Computed values

According to r2SCAN, TlIrF6 in R-3 has a field gradient Vzz (Ir) of 40.2 ×10²¹ V/m², a field gradient's asymmetry (Ir) of 0.09, a quadrupole coupling size (Ir) of 794 MHz and a highest NQR line (Ir) of 398 MHz.

At the r2SCAN + spin-orbit coupling level, TiTaMoCo in P4mm shows an orbital moments (spins along c, Ti) of 0.006 μB, an orbital moments (spins along c, Ta) of 0.015 μB, an orbital moments (spins along a, Ti) of -0.011 μB and an orbital moments (spins along a, Ta) of 0.003 μB.

According to r2SCAN, Au2Zn4Sn in P42/mnm has a field gradient Vzz (Au) of -21.7 ×10²¹ V/m², a field gradient's asymmetry (Au) of 0.17, a quadrupole coupling size (Au) of 287 MHz and a highest NQR line (Au) of 144 MHz.

At the r2SCAN level, the 197Au Mössbauer spectrum of BaCaMgAu2 in I-4m2 shows a quadrupole splitting (Au) of 2.91 mm/s, a field gradient Vzz (Au) of 25.8 ×10²¹ V/m² and a field gradient's asymmetry (Au) of 0.62.

At the r2SCAN level, recoil-free γ-ray resonance absorption by gold-197 in Rb2CuAuH6 in I4/mmm shows a quadrupole splitting (Au) of 9.14 mm/s, a field gradient Vzz (Au) of 86.1 ×10²¹ V/m² and a field gradient's asymmetry (Au) of 0.00.

According to r2SCAN, TiZn3/CdZnTe2 (001) has an interface energy of 0.87 J/m².

At the r2SCAN + spin-orbit coupling level, YFeGe2O7 in C2/m shows an orbital moments (spins along [0.28 0 1], Fe) of 0.015 μB and an orbital moments (spins along [1 0 0.03], Fe) of 0.014 μB.

According to r2SCAN, recoil-free γ-ray resonance absorption by iridium-193 in NiIrSn2 in P-3m1 has a quadrupole splitting (Ir) of -4.41 mm/s, a field gradient Vzz (Ir) of -28.6 ×10²¹ V/m² and a field gradient's asymmetry (Ir) of 0.00.

At the r2SCAN level, a-Ba0.8Nb0.2O1.3 on GaN (remark: a learned potential made the glass) shows an insulator density of 4.786 g/cm³ and an insulator's optical permittivity of 3.315.

According to r2SCAN+U, manganese iron cyclotetraphosphate in C2/c (temperature: 300 K) has a four phonon percent of heat carrying phonons scattering of 31 and a tunnelling percent of conductivity of 33.

At the r2SCAN+rVV10 level, CaAg2PuCl8 in P2/m shows a calculated band gap with spin-orbit coupling of 0.41 eV.

According to r2SCAN+rVV10, Sc4Bi3Se in Cmmm has an energy above hull of 43 meV/atom.

According to r2SCAN, dilute F on the B site in AlB2-type tantalum diboride in P6/mmm has a heat of solution at saturation of 4.46 eV, a change of volume of 7.7 Å³ per solute atom and a strongest binding with a neighbouring vacancy of 1.24 eV.

According to r2SCAN+rVV10, TlHgAuS2 in P2/c has a field gradient Vzz (Au) of -54.8 ×10²¹ V/m², a field gradient's asymmetry (Au) of 0.12, a quadrupole coupling size (Au) of 725 MHz and a highest NQR line (Au) of 363 MHz.

According to r2SCAN with HSE06 band edges, an O self-interstitial in alpha-La2W2O9 has a zero phonon line (electron capture at charge -1) of 2.67 eV, a relaxation energy (electron capture at charge -1) of 1.53 eV, a mean phonon energy (electron capture at charge -1) of 51 meV, a lower bound on the Huang Rhys factor (electron capture at charge -1) of 30.0, a classical barrier to nonradiative capture (electron capture at charge -1) of 0.21 eV and an emission peak if radiative (electron capture at charge -1) of 1.14 eV.

At the r2SCAN+rVV10 level, the 197Au Mössbauer spectrum of Sr3Au2Bi2 in C2/m shows a quadrupole splitting (Au) of 3.69 mm/s, a field gradient Vzz (Au) of 34.7 ×10²¹ V/m² and a field gradient's asymmetry (Au) of 0.02.